Calculated properties

Q: What does DFT (PBEsol) give for InAl4Sb5 (I-4m2)?
A: The aggregate shear-wave velocity V_S is 2.434 km/s and the Debye temperature from elastic constants is 259.2 K.

Task: estimate the PET-OMat-S (machine-learned potential) result for Ba3CaMg4P4H4 (No. 107).
Answer: aggregate shear-wave velocity V_S 2.655 km/s and Debye temperature from elastic constants 316.4 K

Task: estimate the SevenNet-l3i5 (machine-learned potential) result for Hf4Co2Ni2SiGe7 (No. 8).
Answer: aggregate shear-wave velocity V_S 1.420 km/s and Debye temperature from elastic constants 191.7 K

Task: estimate the MACE-MPA-0+D3(BJ) (machine-learned potential) result for Mg2Al3GaTe8 (No. 5).
Answer: aggregate shear-wave velocity V_S 1.861 km/s and Debye temperature from elastic constants 195.2 K